First-principles data

Sr3GeN3 (R-3), n-type carriers / r2SCAN with spin–orbit coupling (remark: The undoped crystal's own electrons and holes change the coefficient by 10 μV/K or more up to 10¹⁹ per cm³ at 600 K and up to 10²⁰ at 900 K, and the second set's often at heavier doping and lower temperature too. Those values hang on the gap, and on giving electrons and holes the same relaxation time. r2SCAN usually makes a gap too narrow. HSE06 gives these bands a gap of 0.79 eV) / Seebeck coefficient (1e+18 cm⁻³ doping, 300 K): -494 μV K⁻¹ / Seebeck coefficient (1e+19 cm⁻³ doping, 300 K): -299 μV K⁻¹ / Seebeck coefficient (1e+20 cm⁻³ doping, 300 K): -122 μV K⁻¹ / Seebeck coefficient (1e+21 cm⁻³ doping, 300 K): -27 μV K⁻¹
NaLuS2 (R-3m), p-type carriers / r2SCAN with spin–orbit coupling / Seebeck coefficient (1e+18 cm⁻³ doping, 300 K): 511 μV K⁻¹ / Seebeck coefficient (1e+19 cm⁻³ doping, 300 K): 318 μV K⁻¹ / Seebeck coefficient (1e+20 cm⁻³ doping, 300 K): 160 μV K⁻¹ / Seebeck coefficient (1e+21 cm⁻³ doping, 300 K): 72 μV K⁻¹
Na3SnSi3O9F (C2/m), n-type carriers / r2SCAN with spin–orbit coupling / Seebeck coefficient (1e+18 cm⁻³ doping, 300 K): -411 μV K⁻¹ / Seebeck coefficient (1e+19 cm⁻³ doping, 300 K): -219 μV K⁻¹ / Seebeck coefficient (1e+20 cm⁻³ doping, 300 K): -72 μV K⁻¹
Y(NH3)(BH4)3 (Cmc21), holes / r2SCAN with spin–orbit coupling / Seebeck coefficient (1e+18 cm⁻³ doping, 300 K): 662 μV K⁻¹ / Seebeck coefficient (1e+19 cm⁻³ doping, 300 K): 464 μV K⁻¹ / Seebeck coefficient (1e+20 cm⁻³ doping, 300 K): 269 μV K⁻¹ / Seebeck coefficient (1e+21 cm⁻³ doping, 300 K): 106 μV K⁻¹
As (Cmce), holes / r2SCAN with spin–orbit coupling (remark: The undoped crystal's own electrons and holes change the coefficient by 10 μV/K or more up to 10¹⁹ per cm³ at 300 K, up to 10¹⁹ at 600 K and up to 10²⁰ at 900 K, and the second set's often at heavier doping and lower temperature too. Those values, of which some even have their sign reversed, hang on the gap, and on giving electrons and holes the same relaxation time. r2SCAN usually makes a gap too narrow. HSE06 gives these bands a gap of 0.28 eV) / Seebeck coefficient (1e+18 cm⁻³ doping, 300 K): 8 μV K⁻¹ / Seebeck coefficient (1e+19 cm⁻³ doping, 300 K): 144 μV K⁻¹ / Seebeck coefficient (1e+20 cm⁻³ doping, 300 K): 59 μV K⁻¹
CaFe2O4-type BaLa2O4, p-type carriers / HSE06 with spin–orbit coupling (remark: The holes are so heavy that they may hop rather than move in bands, which the calculation assumes) / Seebeck coefficient (1e+18 cm⁻³ doping, 300 K): 700 μV K⁻¹ / Seebeck coefficient (1e+19 cm⁻³ doping, 300 K): 502 μV K⁻¹ / Seebeck coefficient (1e+20 cm⁻³ doping, 300 K): 306 μV K⁻¹ / Seebeck coefficient (1e+21 cm⁻³ doping, 300 K): 129 μV K⁻¹
3R-ZrCl2, n-type carriers / HSE06 with spin–orbit coupling / Seebeck coefficient (1e+18 cm⁻³ doping, 300 K): -606 μV K⁻¹ / Seebeck coefficient (1e+19 cm⁻³ doping, 300 K): -409 μV K⁻¹ / Seebeck coefficient (1e+20 cm⁻³ doping, 300 K): -222 μV K⁻¹ / Seebeck coefficient (1e+21 cm⁻³ doping, 300 K): -76 μV K⁻¹
SrTiO3 (R-3c), p-type carriers / r2SCAN with spin–orbit coupling / Seebeck coefficient (1e+18 cm⁻³ doping, 300 K): 749 μV K⁻¹ / Seebeck coefficient (1e+19 cm⁻³ doping, 300 K): 551 μV K⁻¹ / Seebeck coefficient (1e+20 cm⁻³ doping, 300 K): 353 μV K⁻¹ / Seebeck coefficient (1e+21 cm⁻³ doping, 300 K): 164 μV K⁻¹
C6H2KN3O7 (P21/m), n-type carriers / r2SCAN with spin–orbit coupling (remark: The electrons are so heavy that they may hop rather than move in bands, which the calculation assumes) / Seebeck coefficient (1e+18 cm⁻³ doping, 300 K): -742 μV K⁻¹ / Seebeck coefficient (1e+19 cm⁻³ doping, 300 K): -544 μV K⁻¹ / Seebeck coefficient (1e+20 cm⁻³ doping, 300 K): -346 μV K⁻¹ / Seebeck coefficient (1e+21 cm⁻³ doping, 300 K): -154 μV K⁻¹
ZnScGaO4 (R3m), n-type carriers / r2SCAN with spin–orbit coupling / Seebeck coefficient (1e+18 cm⁻³ doping, 300 K): -364 μV K⁻¹ / Seebeck coefficient (1e+19 cm⁻³ doping, 300 K): -178 μV K⁻¹ / Seebeck coefficient (1e+20 cm⁻³ doping, 300 K): -52 μV K⁻¹
YGa2BO6 (C2/c), p-type carriers / HSE06 with spin–orbit coupling / Seebeck coefficient (1e+18 cm⁻³ doping, 300 K): 651 μV K⁻¹ / Seebeck coefficient (1e+19 cm⁻³ doping, 300 K): 454 μV K⁻¹ / Seebeck coefficient (1e+20 cm⁻³ doping, 300 K): 266 μV K⁻¹ / Seebeck coefficient (1e+21 cm⁻³ doping, 300 K): 124 μV K⁻¹
BaCaAl4O8 (Imm2), electrons / r2SCAN with spin–orbit coupling / Seebeck coefficient (1e+18 cm⁻³ doping, 300 K): -382 μV K⁻¹ / Seebeck coefficient (1e+19 cm⁻³ doping, 300 K): -193 μV K⁻¹ / Seebeck coefficient (1e+20 cm⁻³ doping, 300 K): -59 μV K⁻¹